* atomic H adsorbed on Al/Co-terminated CoAl(110) precovered with 6.6 H per nm², 0.91 nm² cell: RPBE//rev-vdW-DF2 (remark: the same calculation in rev-vdW-DF2 missed its lab check on clean surfaces) formation energy relative to H$_{2}$(g) -0.48 eV, change in E$_{ads}$ with respect to the pristine surface (positive = less strongly bound) 0.12 eV
* COOH adsorbed on Al/Cu-terminated θ-CuAl2(101): optB88-vdW//rev-vdW-DF2 (remark: the same calculation in rev-vdW-DF2 missed its lab check) formation energy E$_{f}$ with respect to gaseous H$_{2}$O, CH$_{4}$ and H$_{2}$ 1.21 eV
* W adsorbed on the Si-terminated (112) surface of tetragonal WSi$_{2}$ with 4.8 preadsorbed I atoms per nm², slab cell with a surface area of 1.24 nm²: optB88-vdW//rev-vdW-DF2 (remark: the same calculation in rev-vdW-DF2 missed its lab check on clean surfaces) formation energy against W(s) 0.40 eV, change in E$_{ads}$ with respect to the pristine surface (positive = less strongly bound) -1.04 eV
* SiHCl2 adsorbed on Si-terminated C54-TiSi2(111) precovered with 5.9 I per nm², 1.36 nm² cell: optB88-vdW//rev-vdW-DF2 (remark: the same calculation in rev-vdW-DF2 missed its lab check on clean surfaces; the surface itself rearranges; an adsorbed state may be short-lived; the layer has a lower arrangement that the search missed) formation energy E$_{f}$ with respect to gaseous HCl, SiH$_{4}$ and H$_{2}$ -1.67 eV, change in E$_{ads}$ with respect to the pristine surface (positive = less strongly bound) 0.68 eV
* an As vacancy near the interface of pseudomorphic In0.5Al0.5As on In0.5Ga0.5As(001), 9.5 Å into the In0.5Ga0.5As from interface 2, at a site bonded to 2 Ga + 2 In, Fermi level at the VBM of In0.5Ga0.5As, against grey As: HSE06 (remark: one site in one model; not converged with the cell's size; not checked against measurements) formation energy (q = -1) 3.53 eV
* Cl interstitial in amorphous In-Ga-Zn-O (In:Ga:Zn = 1:2:1), at a site where it is a chloride anion at net charge -1, Cl bound to Zn neighbors at 2.27 and 2.57 Å, electron chemical potential at the CBM, μ_Cl = ½μ(Cl$_{2}$): DD-PBE0 (remark: a learned potential made the glass; not checked against measurements; one site in one model) defect formation energy, q = -1 -1.14 eV
* CH$_{2}$ on EtCp-precovered Mo(110) (2.3 EtCp/nm²), slab cell with a surface area of 1.75 nm²: RPBE//rev-vdW-DF2 (remark: the same calculation in rev-vdW-DF2 missed its lab check on clean surfaces) reaction energy of formation from gaseous CH$_{4}$ and gaseous H$_{2}$ 1.18 eV
* N(CH$_{3}$)$_{2}$(ads) on (Al,Rh)-terminated RhAl(110) with P preadsorbed at 5.9 nm⁻², slab cell with a surface area of 1.01 nm²: rev-vdW-DF2 (remark: this method missed its lab check on clean surfaces; the surface itself rearranges) formation energy E$_{f}$ with respect to gaseous CH$_{4}$, NH$_{3}$ and H$_{2}$ 1.21 eV, change in E$_{ads}$ with respect to the pristine surface (positive = less strongly bound) -0.14 eV
* interstitial H near the interface of Al2SiO5 on GaN(0001), 0.3 Å into the GaN from interface 2, the N face, (000-1), of GaN against Al2SiO5, bonded to 1 N at charge +1, bonded to 1 Si at charge -1, Fermi level at the VBM of GaN, against H2 molecules: HISS (remark: one site in one model; not checked against measurements) formation energy (q = +1) -2.49 eV, formation energy (q = -1) 4.30 eV
* near-interfacial V_O center in the SiO$_{2}$ (amorphous)/β-Ga$_{2}$O$_{3}$(-201) stack, 2.9 Å into the β-Ga2O3 from interface 1, at a site bonded to 4 Ga, Fermi level at the VBM of β-Ga2O3, against O2 molecules: HISS (remark: one site in one model; not checked against measurements) formation energy (q = +1) 1.79 eV, formation energy (q = 0) 4.96 eV, formation energy (q = -1) 10.02 eV
* Al_In defect near the interface between amorphous Al$_{2}$O$_{3}$ and the amorphous In$_{3}$GaZn$_{2}$O$_{8}$ beneath it, 6.6 Å into the amorphous In3GaZn2O8 from interface 1, at a site bonded to 6 O, Fermi level at the VBM of amorphous In3GaZn2O8, against fcc Al and tetragonal In: r2SCAN (remark: one site in one model; not checked against measurements) formation energy (q = 0) -3.22 eV
* oxygen interstitial (O_i) in low-density amorphous InGaZnO$_{4}$, density 5.53 g/cc, at a site where it rests at charge 0 as a peroxide ion, with O bonded to Zn at 2.00 Å, Ga at 2.05 Å, In at 2.38 Å, and O bonded to Zn at 1.97 Å, Zn at 2.11 Å, Fermi level at the conduction band minimum, against ½O2: HISS (remark: a learned potential made the glass; not checked against measurements, and a related check on crystals missed; a single hole may be bound too weakly; one site in one model; includes a lasting rearrangement of the glass) defect formation energy, q = -1 -0.40 eV
* HCOO adsorbed on Ir(211) precovered with 1.8 CH2CHCH2 per nm², 1.09 nm² cell: rev-vdW-DF2 (remark: this method missed its lab check on clean surfaces) formation energy E$_{f}$ with respect to gaseous H$_{2}$O, CH$_{4}$ and H$_{2}$ 0.48 eV, change in E$_{ads}$ with respect to the pristine surface (positive = less strongly bound) 0.06 eV
* interstitial O near the interface of amorphous HfO2 on amorphous InGaZnO4, 3.2 Å into the amorphous HfO2 from interface 2, bonded to 1 Hf + 1 O at charge +2, bonded to 1 Ga + 2 In + 1 Zn at charge -2, Fermi level at the VBM of amorphous InGaZnO4, against O2 molecules: HSE06 (remark: one site in one model; its depth differs with its charge; not checked against measurements) formation energy (q = +1) 0.19 eV
* cyclo-CH(O)CHCHCHCHCH_ads at the Rh(100) surface: optB88-vdW//rev-vdW-DF2 (remark: the same calculation in rev-vdW-DF2 missed its lab check) formation energy E$_{f}$ with respect to gaseous H$_{2}$O, CH$_{4}$ and H$_{2}$ 4.89 eV
* missing O atom near the interface of a HfO$_{2}$ film on Ge(001), 0.2 Å into the amorphous HfO2 from interface 2, the lower (001) face of Ge against HfO2, at a site bonded to 2 Ge + 1 Hf, Fermi level at the VBM of Ge, against O2 molecules: HSE06 (remark: one site in one model; not checked against measurements) formation energy (q = -1) 4.13 eV, formation energy (q = -2) 4.93 eV